Computed values

crystal	space group	case	theory	remark	result
K2HgSiTe4	P4/nbm	P-42m ordering, 100% unlike pairs	DFT (r2SCAN)	-	harmonic average of the effective mass of holes over crystal directions 1.159 mₑ; ΔE vs. I-42m order 18.49 meV/atom
Mn5B2 (manganese boride)	C2/c	-	DFT (r2SCAN)	doubtful	average nearest-neighbor distance at the 7-coordinate B site 2.158 Å